Q: What does r2SCAN+rVV10 give for rock-salt ZrC (Fm-3m)?
A: The density of states within about 0.4 eV of the Fermi energy is 0.136 states/eV per atom.

Task: estimate the HSE06 result for the (11-20) surface of La2PtPd (R-3m) (8.4 Å film).
Answer: calculated band gap E_g 0.0 eV

Q: What does PBEsol+D3(BJ)+U give for S substituting for O (site 3 of 6) in CuI2O6 (P21) (1 in 24)?
A: The net magnetic moment of the simulation cell (spin only) is 3.999 Bohr magnetons and the maximum local spin moment is 0.691 Bohr magnetons.

Q: What does PBEsol give for antimony-site tin (site 1 of 3) in AgBa2Sb4Zn3 (P-4m2) (25% Sn substitution)?
A: The density of states within about 0.4 eV of the Fermi energy is 0.237 states/eV per atom.

Task: estimate the PBEsol result for Cd2Sb2Yb (P-3m1).
Answer: density of states within about 0.4 eV of the Fermi energy 0.057 states/eV per atom

Q: What does PBEsol give for cobalt-site indium in full-Heusler Co2GeMn (1 out of 16)?
A: The ΔE_sub is 3.2 eV.

Q: What does r²SCAN give for silicon-site gallium (next to 3 C) in CGe2Si (Pm) (1 out of 6)?
A: The ΔE_sub is -0.2 eV.

Task: estimate the r²SCAN result for a neutral Cd vacancy (site 2 of 2) in AgCd2GaS2Se2 (Pm) (32-atom cell, from the pure elements).
Answer: formation energy 2.2 eV

Q: What does r²SCAN give for the (100) surface of Sr2PtZn (P21/m) (17.3 Å film)?
A: The mean NN distance is 2.857 Å, the z_max − z_min of the slab's atomic positions is 15.40 Å and the shortest interatomic distance is 2.574 Å.

Task: estimate the BEEF-vdW result for Au2CuPd2 (C2/m) (remark: doubtful: the average over energy may be far from the value at the Fermi level itself, and can even change the other way).
Answer: density of states within about 0.4 eV of the Fermi energy 0.458 states/eV per atom

Q: What does r²SCAN give for rhodium-site cobalt in Au2Ge4Rh2Sr3 (C2/m) (1 out of 6)?
A: The cell parameter a is 6.182 Å, the cell parameter along the b axis is 25.40 Å, the c-axis length is 4.339 Å, the ⟨d_NN⟩ (dopant site, 4-fold coordination) is 2.393 Å and the change in cell volume per atom is 0.016 %.

Task: estimate the HSE12s result for CN2Pb (Pnma).
Answer: calculated band gap E_g 2.5 eV

Task: estimate the HISS result for CKNO(11-20) (R3m) (slab thickness = 6.2 Å).
Answer: electron affinity χ 0.9 eV

Q: What does r2SCAN+SOC give for Cd substituting for Au in BaAuSn3 (I4mm) (1 in 5)?
A: The density of states within about 0.4 eV of the Fermi energy is 0.301 states/eV per atom.

Task: estimate the r²SCAN result for a neutral bismuth vacancy (12-fold site) in Ba2Bi5Ge (I4mm) (32-atom cell, chemical potentials of the pure elements).
Answer: formation energy 0.0 eV

Task: estimate the r²SCAN result for a neutral hafnium antisite on the aluminum site in Al2C5Hf2Ti2 (R-3m) (33-atom simulation cell).
Answer: density of states within about 0.4 eV of the Fermi energy 0.296 states/eV per atom

Task: estimate the r²SCAN result for AsSr(100) (Immm) (slab thickness = 6.9 Å).
Answer: surface energy 0.7 J/m²

Task: estimate the vdW-DF-C09 result for La2Pd2Al3GaGe2 (C2) (remark: doubtful: it includes the strain energy of another functional's geometry).
Answer: ΔE_mix vs. Imm2 LaPdGa2Ge and Imm2 LaPdAl2Ge 9.019 meV per atom

Q: What does PBEsol give for AlIn3Sb4(100) (C2/m) (slab thickness = 14.0 Å) (remark: doubtful: the cells may differ in a second way, such as a distortion that only some of them made, so their differences needn't come from the stated change)?
A: The surface energy is 0.4 J/m².

Q: What does MVS give for lead-site lutetium in alpha-OPb (1 out of 16)?
A: The net magnetic moment of the simulation cell (spin only) is 0.996 Bohr magnetons and the maximum local spin moment is 0.104 Bohr magnetons.

Task: estimate the PBEsol result for a neutral Nb vacancy (site 2 of 6) in Nb14WPt (Cmmm) (32-atom cell).
Answer: density of states within about 0.4 eV of the Fermi energy 0.988 states/eV per atom

Q: What does MACE-MPA-0 (machine-learned potential) give for a neutral gallium antisite on the gold site (4-fold site) in Au3Ba2Ga4In (P-4m2) (30-atom cell, chemical potentials of the pure elements)?
A: The formation energy is 0.2 eV.

Task: estimate the PBEsol result for Co3Cu5Ni6 (Cm).
Answer: cell parameter a 20.58 Å, cell parameter along the b axis 2.465 Å, c-axis length 5.936 Å, density 9.374 g/cc, mean NN distance 2.429 Å and angle between the a and c axes of the conventional cell 95.01 °

Q: What does LDA (VWN) give for Pd7Te (Fm-3m)?
A: The density of states within about 0.4 eV of the Fermi energy is 1.248 states/eV per atom.